DFT results

Q: What does r²SCAN give for orthorhombic TiCrSn₂O₈ [Immm]?
A: The theoretical density is 5.842 g/cm3, the average nearest-neighbor distance ⟨dNN⟩ is 1.950 Å, the a-axis lattice constant is 6.155 Å, the cell length b is 6.530 Å, the lattice parameter c is 6.581 Å and the average of the 6 shortest interatomic distances from the Cr site is 1.939 Å.

Q: What does r²SCAN give for zinc-blende AlSb (ε_[110] = +2%, uniaxial)?
A: The theoretical density is 4.138 g/cm3, the average nearest-neighbor distance ⟨dNN⟩ is 2.679 Å, the minimum distance from Al to its nearest neighbors is 2.679 Å, the d_max from Al to its first coordination shell is 2.695 Å and the mean ε_trans is -0.497 %.
When unstrained AlSb (sphalerite, F-43m) is measured, the density is 4.218 g/cm³.

Q: What does SevenNet-l3i5 (machine-learned potential) give for orthorhombic La₄Cu₂LiZnSi₄ [Imm2]?
A: The GH is 33.01 GPa, the E_Hill is 86.60 GPa, the highest zone-center phonon frequency of the computed cell is 467.6 1/cm, the Poisson's ratio νH in the Hill approximation is 0.311, the longitudinal sound speed in the polycrystalline material is 4.704 km/s and the aggregate shear-wave velocity VS is 2.462 km/s.

Task: estimate the SCAN+rVV10 result for zinc-blende CdSe [F4̄3m] (biaxially strained by +2.4% in the (110) plane).
Answer: strain energy Es 7.633 meV/atom and avg. in-plane stress (+ = tension) 2.012 GPa